1. wurtzite GaN [P63mc], +3% biaxial strain in the (11-20) plane: PBE strain energy per atom 21.54 meV/atom, mean biaxial stress (tension positive) 10.41 GPa
2. Ga2NiRu [P4/mmm], shear strain of +1.5% between the [100] and [001] directions: PBEsol (remark: doubtful: it includes the strain energy of another functional's geometry) strain energy per atom 0.924 meV/atom
3. Ga6As3PSb2 [P1], +1.5% biaxial strain in the (001) plane: PET-OMat-S (machine-learned potential) strain energy per atom 4.383 meV/atom, mean biaxial stress (tension positive) 1.821 GPa
4. boron nitride [F-43m], uniaxial strain ε = +2.4% along [110]: MACE-MPA-0+D3(BJ) (machine-learned potential) strain energy per atom 7.584 meV/atom, uniaxial normal stress (compression negative) 17.47 GPa
5. Ga8P7Sb [Cm], +4.5% uniaxial strain along [010], other dimensions held: PET-OMat-S (machine-learned potential) strain energy per atom 16.45 meV/atom, uniaxial normal stress (compression negative) 5.154 GPa
6. BaHf2O6Sr [P4/mmm], uniaxial strain ε = +2% along [001]: SevenNet-l3i5 (machine-learned potential) strain energy per atom 4.892 meV/atom, uniaxial normal stress (compression negative) 5.240 GPa
7. CaCH2O3Cl [C2/m], -1% biaxial strain in the (001) plane: r2SCAN strain energy per atom 1.428 meV/atom, mean biaxial stress (tension positive) -1.602 GPa
8. As2Ga3InSb2 [P3m1], biaxially strained by +2.4% in the (0001) plane: r2SCAN strain energy per atom 11.67 meV/atom, mean biaxial stress (tension positive) 2.718 GPa
9. ordered Zr0.5Ti0.5O2 [Pmn2_1], uniaxial strain ε = +1% along [100]: PET-MAD-S 1.6 (machine-learned potential) strain energy per atom 0.862 meV/atom, uniaxial normal stress (compression negative) 1.467 GPa
10. SeTeW [P6_3mc], biaxially strained by +1.5% in the (0001) plane: r²SCAN+D3(BJ) strain energy per atom 6.104 meV/atom, mean biaxial stress (tension positive) 2.795 GPa
11. AgCrF6Rb2 [Fm-3m], -3% [110] uniaxial strain, lateral dimensions fixed: SevenNet-0 (machine-learned potential) strain energy per atom 3.126 meV/atom, uniaxial normal stress (compression negative) -2.013 GPa
12. AsGaInSb [R3m], biaxially strained by +0.5% in the (0001) plane: PBE strain energy per atom 0.441 meV/atom, mean biaxial stress (tension positive) 0.517 GPa